Calculated properties

HSEsol gives the (11-20) surface plane of trigonal magnesium lead tin selenide MgPbSnSe3 (P3m1) (thickness t = 6.2 Å) a computed E_gap of 0.91 eV.
r²SCAN+D3(BJ) predicts that the (010) surface plane of orthorhombic In3Al2As4Sb (Imm2) (thickness t = 4.3 Å) has a computed E_gap of 1.37 eV.
PBEsol+DMFT predicts that a Ti-for-Ba substitution in tetragonal barium copper oxide BaCu2O2 (I41/amd) (doped with 25% titanium) has a largest long-lived d-shell local moment in the paramagnetic state of 0.000 μB and a maximum short-time (τ = 0) d-shell moment of 1.178 μB.
r²SCAN-L gives a nanosheet of BSe (boron monoselenide) a CBM depth below vacuum of 2.59 eV.
HISS predicts that the (10-10) surface of Y3NiIn2Ga3 (P-62m) (12.3 Å film) (remark: doubtful: it includes the strain energy of another functional's geometry) has a surface energy σ of 1.03 J m⁻².
r2SCAN meta-GGA gives Hf3ZrCN2 (R3m) an average volume per atom of 13.7 Å^3/atom.
HSE06 hybrid DFT gives Au substituting for Ag in MgAgSn (I4/mmm) (1 in 10) a density of states N(E) averaged over approximately E_F ± 0.4 eV of 0.310 states/eV per atom.
r²SCAN+rVV10+SOC predicts that the (001) surface plane of orthorhombic yttrium silver selenide YAgSe2 (P212121) (thickness t = 13.6 Å) (remark: doubtful: it includes the strain energy of another functional's geometry) has a surface energy σ of 0.69 J m⁻².